Computed values

r2SCAN predicts that MnNi4Pt2Ru in I4/mmm, #139 has an atomic volume of 13 Å³ per atom.
r2SCAN predicts that Ba2O6OsSc in P4/mmm, #123 has a D_calc of 7.40 g/cm³, an E_hull (compound itself excluded from the hull) of 42 meV/atom and an E_coh of 6.08 eV atom⁻¹.
r2SCAN gives zinc hexafluorotitanate in R-3, #148 (nonmagnetic calculation) an atomic volume of 13 Å³ per atom.
r2SCAN+U predicts that F6Mg2Ni in P-31m, #162 has a D_calc of 3.81 g/cm³ and an E_hull (compound itself excluded from the hull) of 46 meV/atom.